{"formula": "cubic CuAt", "sg": "F-43m", "xc": "DFT (LDA)", "remark": "without LO-TO splitting", "highest phonon wavenumber at q = 0 (without LO–TO splitting) [cm^-1]": 138}
{"formula": "orthorhombic CsSc2F7", "sg": "Cmmm", "xc": "DFT-PBEsol", "compression modulus [GPa]": 82}
{"formula": "La3Y3Bi3Te2Se", "sg": "Cm", "xc": "PET-MAD-S 1.6 (machine-learned potential)", "V/N [Å³ per atom]": 31.9}
{"formula": "hexagonal Fe3Sn2Pb", "sg": "P-6m2", "xc": "DFT (LDA)", "magnetization M [μB/atom]": 1.09}
{"formula": "L12 FePd3", "case": "at a pressure of 10 GPa", "xc": "MS-PBEl", "magnetization M [μB/atom]": 1.11, "measured": "FePd3 (Cu3Au type, Pm-3m) at ambient pressure: saturation moment per atom 1.1 μB (polycrystal, atomically ordered, extrapolated to 0 K, magnetisation)"}
{"formula": "rhombohedral YVN2", "sg": "R-3m", "xc": "optB88-vdW", "formation energy from the elements [eV/atom]": -1.51}
{"formula": "rhombohedral Mg2CoCu3", "sg": "R-3m", "xc": "optB86b-vdW", "V/N [Å³ per atom]": 13.8}
{"formula": "tetragonal ZrWAg", "sg": "P4/nmm", "xc": "DFT-PBEsol", "lowest q = 0 optical phonon frequency ν_opt (minus sign if imaginary) [cm^-1]": 84.28, "ρab (phonon-limited, 300 K) [μΩ cm]": 19.16, "ρc (phonon-limited, 300 K) [μΩ cm]": 24.98, "λe-ph": 0.360, "electron MFP at room temperature [nm]": 7.598}
{"formula": "monoclinic Ge3Si6C", "sg": "Cm", "case": "under uniaxial strain of +3% in the [001] direction", "xc": "GFN1-xTB (tight binding)", "V/N [Å³ per atom]": 20.8}
{"formula": "trigonal Sc2Pt3Zn", "sg": "P-3m1", "xc": "DFT-PBEsol", "formation energy from the elements [eV/atom]": -1.01}
{"formula": "tetragonal YZrC2", "sg": "P4/mmm", "xc": "OFR2", "density of states N(E) averaged over approximately EF ± 0.2 eV [states/eV per atom]": 0.438, "mean Fermi velocity ⟨vF⟩ [10⁵ m/s]": 6.106}
{"formula": "tetragonal Ga2CO", "sg": "I-42d", "xc": "DFT-PBEsol", "formation energy from the elements [eV/atom]": -0.61}